Cl-passivated Si(100)-2×1 with each dimer atom bonded to one Cl, AsH3 adsorbed, 10 Pa gas pressure, 1.18 nm² cell
functional: transition-state theory on ωB97M-V//r2SCAN+rVV10
remark: not checked against measurements
log10 of the equilibrium fractional coverage by the intact molecule at 250 °C, ignoring reactions: -8.8

bare W(110) slab, HfI4 adsorbed on a full inhibitor layer of trimethoxy(propyl)silane (bound by Si(nPr)(OMe)3 → SiC5H13O2* + CH2O* + ½ H2; 2.0 per nm²), less one molecule per cell,, 10 Pa gas pressure, 1.48 nm² cell
functional: transition-state theory on optB88-vdW//r2SCAN+rVV10
remark: not checked against measurements; its electronic state is in doubt; the reference layer relaxed to a lower form; with estimated vibrations
log10 of the equilibrium fractional coverage by the intact molecule at 250 °C, ignoring reactions: 0.0

bare Mo(110) slab, MoO2Cl2 adsorbed on a full inhibitor layer of 1-hexyne (bound by BuCCH → C6H9* + ½ H2; 5.9 per nm²), less one molecule per cell,, 10 Pa gas pressure, 1.54 nm² cell
functional: transition-state theory on r2SCAN+rVV10
remark: not checked against measurements; it binds more strongly between the inhibitors; with estimated vibrations
log10 of the equilibrium fractional coverage by the intact molecule at 400 °C, ignoring reactions: -8.6

amorphous Al2O3 film surface with an areal OH density of 7.2/nm², H2 adsorbed on a full inhibitor layer of methanethiol (bound by MeSH + OH* → CH3S* + H2O; 4.5 per nm²), 10 Pa gas pressure, 1.11 nm² cell
functional: transition-state theory on r2SCAN+rVV10
remark: this method missed its lab check on layers' densities and losses; one patch of a glass that a learned potential made; the slab has a lower form
log10 of the equilibrium fractional coverage by the intact molecule at 250 °C, ignoring reactions: -7.7

amorphous Si3N4 with 4.3 NH2 and 4.3 NH per nm², isopropanol adsorbed, 1.16 nm² cell, gas at 10 Pa
functional: transition-state theory on ωB97M-V//r2SCAN+rVV10
remark: not checked against measurements; one patch of a glass that a learned potential made; the slab has a lower form
log10 of the equilibrium fractional coverage by the intact molecule at 250 °C, ignoring reactions: -4.9

amorphous Ta2O5 with 4.7 OH per nm², butanethiol adsorbed, 1.27 nm² cell, gas at 10 Pa
functional: transition-state theory on rev-vdW-DF2//r2SCAN+rVV10
remark: not checked against measurements; one patch of a glass that a learned potential made; the slab has a lower form
log10 of the equilibrium fractional coverage by the intact molecule at 250 °C, ignoring reactions: -4.0

bare Ru(0001) slab, (dimethylamino)trimethylsilane adsorbed, 10 Pa gas pressure, 1.01 nm² cell
functional: transition-state theory on optB88-vdW//r2SCAN+rVV10
remark: not checked against measurements
log10 of the equilibrium fractional coverage by the intact molecule at 250 °C, ignoring reactions: -3.6

bare Cu(111) slab, HfCl4 adsorbed on a full inhibitor layer of butanethiol (bound by BuSH → C4H9S* + ½ H2; 6.1 per nm²), 10 Pa gas pressure, 1.48 nm² cell
functional: transition-state theory on r2SCAN+rVV10
remark: not checked against measurements; with estimated vibrations
log10 of the equilibrium fractional coverage by the intact molecule at 250 °C, ignoring reactions: -10.6

bare Pt(111) slab, MoCl5 adsorbed on a full inhibitor layer of ethanol (bound by EtOH → C2H5O* + ½ H2; 4.2 per nm²), 10 Pa gas pressure, 1.67 nm² cell
functional: transition-state theory on r2SCAN+rVV10
remark: not checked against measurements; the reference layer relaxed to a lower form; with estimated vibrations
log10 of the equilibrium fractional coverage by the intact molecule at 400 °C, ignoring reactions: -3.5

amorphous SiO2 with 4.1 OH per nm², H2 adsorbed on a full inhibitor layer of trimethoxy(phenyl)silane (bound by SiPh(OMe)3 + H* → SiC8H11O2* + CH4O; 2.1 per nm²), 1.45 nm² cell, gas at 10 Pa
functional: transition-state theory on ωB97M-V//r2SCAN+rVV10
remark: r2SCAN+rVV10 missed its lab check on layers' densities and losses; one patch of a glass that a learned potential made; the slab has a lower form
log10 of the equilibrium fractional coverage by the intact molecule at 250 °C, ignoring reactions: -7.1

amorphous HfO2 film surface with an areal OH density of 6.7/nm², tetrakis(tert-butoxo)hafnium adsorbed on a full inhibitor layer of acetic acid (bound by AcOH + OH* → C2H3O2* + H2O; 6.7 per nm²), less one molecule per cell,, 10 Pa gas pressure, 1.19 nm² cell
functional: transition-state theory on rev-vdW-DF2//r2SCAN+rVV10
remark: not checked against measurements; crowded by its periodic images; one patch of a glass that a learned potential made; with estimated vibrations
log10 of the equilibrium fractional coverage by the intact molecule at 250 °C, ignoring reactions: -10.1

disordered RuO2 on Ru(0001) with an OH density of 3.8 nm⁻² (ruthenium native-oxide model), MoOCl4 adsorbed, 10 Pa gas pressure, 1.57 nm² cell
functional: transition-state theory on rev-vdW-DF2//r2SCAN+rVV10
remark: not checked against measurements; includes a rearrangement of the surface; its electronic state is in doubt; one patch of a glass that a learned potential made; with estimated vibrations
log10 of the equilibrium fractional coverage by the intact molecule at 250 °C, ignoring reactions: 0.0